With Boltzmann equation in r2SCAN+U, we obtain for rhombohedral NiGeB2O6 (R-3, no. 148) (temperature: 300) a mean relative phonon linewidth at 300 K (BTE, r2SCAN+U) of 0.86 % and a relative contribution of phonon coherences to the lattice thermal conductivity at 300 K (BTE, r2SCAN+U) of 1.31 %.

Calculations on NiCr2O7 (Cmcm) (temperature: 300) with Boltzmann equation in r2SCAN+U yield a mean relative phonon linewidth at 300 K (BTE, r2SCAN+U) of 6.65 % and a relative contribution of phonon coherences to the lattice thermal conductivity at 300 K (BTE, r2SCAN+U) of 27.70 %.

Calculations on rhombohedral Ni4MnO5 (nickel manganese oxide) (R-3m, no. 166) (temperature: 300) with Boltzmann equation in r2SCAN+U yield a mean relative phonon linewidth at 300 K (BTE, r2SCAN+U) of 1.70 % and a relative contribution of phonon coherences to the lattice thermal conductivity at 300 K (BTE, r2SCAN+U) of 4.00 %.

Calculations on orthorhombic chromium phosphate (CrPO4) (Cmmm, no. 65) (temperature: 300, grain: 20) with Boltzmann equation in r2SCAN+U yield a mean relative phonon linewidth at 300 K (BTE, r2SCAN+U) of 1.11 % and a relative contribution of phonon coherences to the lattice thermal conductivity at 300 K (BTE, r2SCAN+U) of 0.75 %.